Computed values

[DFT-HSE06] CaCuF6 in R-3, neutral Ca vacancy, 32-atom cell: density of states N(E) averaged over approximately EF ± 0.4 eV = 0.211 states/eV per atom, spin polarization near EF = 91.84 %, M_tot per cell = 2 μB, largest local spin magnetic moment μ_spin = 1.207 μB
[DFT-r2SCAN] K₂CdSbH (100) surface in P2₁/m, No. 11, thickness t = 14.1 Å: surface formation energy = 0.16 J m⁻²
[TPSS] Sc₂InAl₂N₅ in I4mm, No. 107, Zr incorporated on the Sc sublattice (ZrSc) (site 2 of 2), site fraction 1/10 (remark: doubtful): M_tot per cell = 0.333 μB, largest local spin magnetic moment μ_spin = 0.051 μB
[DD-PBE0] ilmenite-type cadmium metastannate, Gd incorporated on the Cd sublattice (GdCd), site fraction 1/8: computed HOMO-LUMO gap = 0.000 eV
[DFT-r2SCAN] Na₃LiCa₄Tl₄Sn₄ in P-43m, No. 215 (remark: doubtful: the k-mesh, or the interpolation on it, may be too coarse): avg. NN distance rNN = 3.179 Å, average distance between Na and its 8 nearest neighbours = 3.352 Å, average distance between Li and its 8 nearest neighbours = 3.089 Å
[HISS] Co₃CuAl₂ (110) surface in P4mm, No. 99, thickness t = 7.9 Å: work function φ = 4.59 eV
[r2SCAN+SOC] MgSc2RuC in P4/mmm, neutral Sc vacancy, 30-atom cell: density of states N(E) averaged over approximately EF ± 0.4 eV = 0.417 states/eV per atom
[DFT-PBEsol] In₆N₅As in Cm, No. 8, neutral As-on-N antisite defect (AsN) (site 2 of 3), 36-atom host supercell, chemical potentials taken from the elemental phases: defect formation energy = 1.02 eV
[DFT-PBEsol] A15 trimolybdenum silicide in Pm-3n, No. 223, Co incorporated on the Mo sublattice (CoMo), site fraction 1/24: density of states N(E) averaged over approximately EF ± 0.4 eV = 0.562 states/eV per atom, spin polarization near EF = -0.35 %, M_tot per cell = 0.468 μB, largest local spin magnetic moment μ_spin = 0.387 μB
[r2SCAN+SOC] MoIr3 in P63/mmc, (0001) surface, 8.7 Å film: surface formation energy = 2.71 J m⁻²
[vdW-DF2] LN-type zinc metatitanate, Rh incorporated on the Zn sublattice (RhZn), site fraction 1/8 (remark: doubtful: it includes the strain energy of another functional's geometry): substitution energy = 2.62 eV
[r2SCAN+SOC] HfZr₃ in Pmm2, No. 25, neutral Hf-on-Zr antisite defect (HfZr) (site 2 of 3), simulation box of 32 atoms: density of states N(E) averaged over approximately EF ± 0.4 eV = 0.968 states/eV per atom